crystal & space group & system & theory & remark & result \\
\hline
ZnWN2 & P63/mmc & Zn vacancy, in equilibrium with the phases into which the crystal would decompose & r2SCAN with HSE06 band edges & Its formation energy is below zero at every Fermi level, so either the crystal takes up this defect in bulk, or a competing phase that would limit it isn't listed & formation energy (EF = Eg/2) -1.39 eV \\
MoS2 & - & O migration by the interstitial mechanism, bulk 2H, charge 0 & RPA+ on HSE06's orbitals & The program warned of gap_may_close; this method missed its lab check & migration barrier in the (0 0 1) plane 1.74 eV \\